First-principles data

Q: What does Boltzmann transport with scattering in proportion to the density of states (r²SCAN's bands fitted to HSE06's, with spin-orbit coupling) give for BaCu2GeS4 [P3_121] (temperature: 600, bands: hse06, doping: 19)?
A: The thermoelectric power for 10¹⁹ electrons/cm³ at 600 K in the DOS scattering model is -206 μV/K and the p-type Seebeck coefficient S (10¹⁹ cm⁻³, 600 K, DOS-proportional scattering) is 352 μV/K.

Q: What does r²SCAN+DMFT at 600 K with a fixed double counting give for VCo [Pm-3m]?
A: The sensitivity of the electrical resistivity to a factor-of-ten decrease in the assumed scattering rate is 50 %.